{"compound": "Cl-Si(100)(2×1) with one Si-Cl bond on each dimer atom", "system": "recoil ejection of Cl from the surface, kick 50° from the outward normal at a random open azimuth to the Cl atom, which has 1 Cl-Si bond to the surface and is outermost, 1.18 nm² cell at 0 K", "method": "RPBE on r²SCAN geometries", "remark": "the same calculation in r2SCAN missed its lab check on differences between elements' cohesive energies", "energy required to fully detach neutral Cl without re-optimisation of any atomic positions [eV]": 3.78}
{"compound": "α-cristobalite SiO2(101) with 4.9 OCH3 per nm²", "system": "recoil ejection of O(CH3) from the surface, surface-normal impulse toward the vacuum on all of O(CH3), linked to the slab by 1 O–Si bond, its O located 1.83 Å below the uppermost atom, 1.63 nm² cell at 0 K", "method": "PBEsol on r²SCAN geometries", "remark": "not checked against measurements", "unrelaxed removal energy of neutral O(CH3) (all atoms fixed) [eV]": 5.58}